Calculated properties

* ferroelectric orthorhombic (Pca2_1) Hf0.5Zr0.5O2(111) sandwiched between short-circuited Pt(111) electrodes, 6 cation planes thick, ordered alloy, fcc Pt strained to fit the film, abrupt single-domain model, polarization counted from cubic fluorite, polarized from bottom to top, with one O vacancy just above cation plane 4 from the bottom (by its place in the cubic fluorite), on a site that is threefold in the bulk, one per 45 Å², neutral cell: LDA on r²SCAN+rVV10 geometries (remark: not checked against measurements; an electrode reconstructed; includes a local reversal of the film's polarization; the defect may be spread over several sites; includes a change in the film far from the defect; includes a slide or shear of the stack; includes the electrode's rearranging) vacancy formation energy (relative to O2 at 0 K, uncorrected) 3.70 eV
* C substituting for one Ti atom 0.2 Å below the (100) surface of TiN, optimized geometry has C off its nominal site: rev-vdW-DF2 (remark: a host atom moved far off its site) distance from C to the nearest Ti 2.08 Å
* amorphous indium gallium oxide with an atomic In:Ga ratio of 2:1, O atom (bonded to 2 In and 2 Ga at 1.88 to 2.45 Å), defect-free, melt-quenched sample 7: HSE06 on r²SCAN geometries (remark: such values missed their lab check; a learned potential made the glass) quadrupole coupling C_Q of ¹⁷O -2.12 MHz
* In2O3 in the amorphous state, O atom (bonded to 4 In at 2.06 to 2.44 Å), defect-free, melt-quenched sample 6: HSE06 on r²SCAN geometries (remark: such values missed their lab check; a learned potential made the glass) quadrupole coupling C_Q of ¹⁷O -2.47 MHz
* a parallel bilayer of CdI2-type ZnCl2 on PtS2 midway between AbC AbC and AbC BcA stacking, sites lettered from the bottom, anions in capitals, strained to a common lattice: optB86b-vdW (remark: not checked against measurements) energy relative to AbC AbC stacking 13.81 meV per unit cell, interlayer spacing between the facing atomic planes 3.147 Å, electrostatic potential step (vacuum above minus below) 151.1 mV
* amorphous indium zinc oxide with an atomic In:Zn ratio of 1:3, O atom (neighbours Zn at 1.94 Å (which has 4 O), Zn at 1.99 Å (4 O), Zn at 2.06 Å (4 O), Zn at 2.07 Å (4 O); 3.94 Å from the defect) at an O vacancy (charge 0; the missing O was bonded to 4 Zn; nearest metals Zn at 1.2 Å, Zn at 1.5 Å, Zn at 2.6 Å, Zn at 3.0 Å and Zn at 3.0 Å): LAK on r²SCAN geometries (remark: such values missed their lab check; a learned potential made the glass; it may ionize in a larger cell; includes a lasting rearrangement of the glass) quadrupole coupling C_Q of ¹⁷O 2.72 MHz, field-gradient asymmetry η 0.72
* amorphous InGaZnO4 quenched at 3 K/ps, Zn atom (bonded to 4 O; 2.42 Å from the defect) (the lower in coupling of 2 such) at interstitial H (charge +1; as a hydroxyl; nearest metals Ga at 2.2 Å, Zn at 2.4 Å, Zn at 2.4 Å, Zn at 2.5 Å and In at 2.7 Å): LAK on r²SCAN geometries (remark: such values missed their lab check; a learned potential made the glass) quadrupole coupling C_Q of ⁶⁷Zn -26.2 MHz
* adatom on W(110), reaction W(CO)5* + CO(g) → W(CO)6* at the added W atom (originally bonded to 4 W), 1.77 nm² supercell: rev-vdW-DF2//r²SCAN+rVV10 (remark: not checked against measurements; a state may be metastable) reaction energy of the ligand's uptake -0.94 eV
* perovskite SrTiO3 with 2 Er for Ti and 1 O vacancy in 8 formula units, lowest arrangement found, stress-free, space group P1, pseudocubic axes a ≤ b ≤ c: PBEsol (remark: the same calculation in r2SCAN+rVV10 missed its lab check; the cell is polar, so this may be a frozen ferroelectric's response; omits the quantum motion that keeps real SrTiO3 non-polar) soft-mode frequency along a 220 cm-1, soft-mode frequency along b 154 cm-1, soft-mode frequency along c 72 cm-1, soft-mode share of the ionic permittivity along a 0.12, soft-mode share of the ionic permittivity along b 0.14, soft-mode share of the ionic permittivity along c 0.11
* conversion of HF and SiF3(NHSiF3) to SiF4 and SiF3(NH2) in an aqueous medium, purely implicit solvation in pure water, undissociated molecules at 1 M: LC-ωPBE-D3(BJ)/SMD//B3LYP-D4 (remark: checked against only a few measurements; the continuum hydrates HF too weakly) Gibbs energy of reaction at 25 °C -59.6 kJ/mol
* the second transition state in the aqueous cleavage of the Si-Si bond of SiF-Si at a corner of a ten-atom cage cut from silicon and capped with H, as on a (111) face (a cluster model of silicon) by OH⁻ with N(CH3)4⁺, 3 further explicit waters, etchant at 1 mol/L, its parts already together, associative path; at this point: Si-Si breaks and H transfer: B3LYP-D4/C-PCM Si-Si distance (bond to the leaving group) 4.075 Å, magnitude of the imaginary frequency 790 cm-1
* interstitial oxygen near the GeO2/Ge(001) heterointerface, 1.2 Å into Ge, measured from interface 1, 2 Ge bonds (q = 0), 2 Ge bonds (q = -2): HSE06 (remark: one site in one model; its rebonding leaves an atom further out short of a bond; its depth differs with its charge) net spin moment (charge state -2) 0.00 μB, length of the O atom's shortest bond, to Ge (charge state -2) 1.791 Å, intrinsic atomic orbital (IAO) charge of the O atom (charge state -2) -0.85 e
* amorphous multicomponent oxide with In, Ga and Zn cations in a mole ratio of 1:1:4, Ga atom (neighbours O at 1.83, 1.84 and 1.86 Å; H at 1.65 Å; nearest metal Zn at 3.08 Å; 1.65 Å from the defect) at an O vacancy holding one H (charge +1; as H on metal; the missing O was bonded to 1 Ga and 2 Zn; nearest metals Ga at 1.8 Å, Zn at 2.1 Å, Zn at 2.8 Å, Zn at 3.2 Å and Zn at 3.3 Å): r²SCAN ΔSCF (remark: not checked against measurements; a learned potential made the glass; without the cell's charged background, about 0.2 eV higher per unit of positive charge) core-level Ga 2p binding-energy shift (relative to its element's mean in the defect-free film) 0.61 eV
* gas-phase ligand exchange TiCpCl3 + SiH3N(CH3)2 → Ti(N(CH3)2)CpCl2 + SiH3Cl: transition-state theory with Eckart tunneling on ωB97M-V//ωB97X-D3(BJ) (remark: not checked against measurements) log10 of the rate constant in cm³ molecule⁻¹ s⁻¹ (100 °C, high-pressure limit) -25.7, log10 of the rate constant in cm³ molecule⁻¹ s⁻¹ (200 °C, high-pressure limit) -23.9, log10 of the rate constant in cm³ molecule⁻¹ s⁻¹ (300 °C, high-pressure limit) -22.7, log10 of the rate constant in cm³ molecule⁻¹ s⁻¹ (400 °C, high-pressure limit) -21.8
* GaN (P63mc) with Hf on 2.78% of the Ga sites (1.2×10²¹ cm⁻³), periodic array of neutral dopants, at the undoped r2SCAN lattice, no spin-orbit coupling: r2SCAN (remark: not checked against measurements) mean energy of the Hf d level in the conduction band (above the valence band edge) 4.61 eV, bottom of the Hf d level in the conduction band (above the valence band edge) 4.37 eV, top of the Hf d level in the conduction band (above the valence band edge) 5.04 eV, filling of the Hf d level in the conduction band 0.0 %, share on Hf of the Hf d level in the conduction band 46 %
* Si2N2O (Cmc21), P on Si's site, net spin 0 μB at charge +1 and 1 μB at charge 0: HISS (remark: one charge is never the lowest (negative U); such values missed their lab check) relaxation energy (charge +1, from the geometry of charge 0) 2.98 eV, Huang Rhys factor (charge +1, from the geometry of charge 0) 53, effective phonon energy (charge +1, along the +1/0 configuration coordinate) 53 meV, effective phonon energy (charge 0, along the +1/0 configuration coordinate) 52 meV, emission width at 0 K (hole capture at charge 0) 0.90 eV